{"compound": "MgCoO3", "space_group": "Fddd", "method": "r2SCAN+U", "shear modulus [GPa]": 87, "elastic modulus (E) [GPa]": 217}
{"compound": "Ni3SnO5", "space_group": "Pc", "method": "r2SCAN+U+rVV10", "average volume per atom [A^3/atom]": 10.1}
{"compound": "LaGa3O3", "space_group": "P-3", "method": "DFT-r2SCAN", "average volume per atom [A^3/atom]": 16.7}
{"compound": "CaBi(AsO4)Cl2", "space_group": "P-1", "method": "r2SCAN+rVV10", "calculated electronic band gap [eV]": 3.93}
{"compound": "CoPd2Au2", "space_group": "I4/mmm", "system": "double counting: fixed, bands: pbesol, kelvin: 600", "method": "PBEsol+DMFT at 600 K with a fixed double counting", "spectral weight on magnetic ions normalised to the total at the poorer edge of the DMFT energy gap, assigned 0 if there is no gap or a broad band sets it [%]": 0.00}
{"compound": "BaSnSb2S6", "space_group": "C2/c", "method": "DFT-r2SCAN", "crystallographic density Dx [g/cm³]": 3.62, "formation energy with respect to competing phases [meV per atom]": 79, "cohesive energy [eV per atom]": 3.58}
{"compound": "CaHgPoTe", "space_group": "Pmmm", "method": "r2SCAN+rVV10", "crystallographic density Dx [g/cm³]": 7.65, "formation energy with respect to competing phases [meV per atom]": 150, "cohesive energy [eV per atom]": 2.81, "electronic DOS g(EF) [per eV per atom]": 0.35}
{"compound": "Ti3AuSb5", "space_group": "P6_3/mcm", "method": "r2SCAN+rVV10", "calculated electronic band gap [eV]": 0.00}